DFT results

tetragonal Zr5N4 (I4/m, no. 87)
functional: r2SCAN
remark: doubtful
E_form: -1.81 eV/atom

Al4As3Sb (I212121)
functional: MACE-MPA-0+D3(BJ) (machine-learned potential)
E_form: -0.32 eV/atom

Ba3AsClBr2 (P4/mmm)
functional: HSE06
E_form: -2.15 eV/atom

orthorhombic HfTi2GeO8 (Cmmm, no. 65)
functional: MS2
remark: doubtful: it includes the strain energy of another functional's geometry
E_form: -2.95 eV/atom

MgIrRhAl (F-43m)
functional: HSE06
remark: doubtful: it includes the strain energy of another functional's geometry
E_form: -0.97 eV/atom

monoclinic ZnC2N2S2 (C2/c, no. 15)
functional: PBEsol
E_form: 0.14 eV/atom

monoclinic K2CO3 (P2_1/m, no. 11)
functional: LDA
remark: doubtful: it includes the strain energy of another functional's geometry
E_form: -2.01 eV/atom
experiment: K2CO3 (P21/c): formation enthalpy = -1151 kJ/mol (298 K)

LaYAl2 (Fm-3m)
functional: HSE06
remark: doubtful: it includes the strain energy of another functional's geometry
E_form: -0.47 eV/atom